Computed values

Task: estimate the DD-r²SCANH with spin-orbit coupling result for CsGaI4 [I-4].
Answer: E_g^dir − E_g (DD-r2SCANH) 0.43 eV